a mean-field microkinetic model on RPBE//rev-vdW-DF2 (worse than guessing on published processes) predicts that thermal ALD of Ru on Ru(0001) using Ru(CH2CHCHCH2)(CO)3 and HCHO (doses: 10 Pa for 2 s then 100 Pa for 10 s, with 5 s purges) (remark: this model missed its lab check; the precursor already loosens a ligand as it lands; the model has no sink for the precursor's carbon, so any that stays limits growth; no growth of Ru, with solid C favoured; that may be false, as this functional puts deposition too far uphill) has a net Ru growth per cycle (100 °C) of 0.00 atoms/nm², a net Ru growth per cycle (200 °C) of 0.00 atoms/nm² and a net Ru growth per cycle (300 °C) of 0.00 atoms/nm².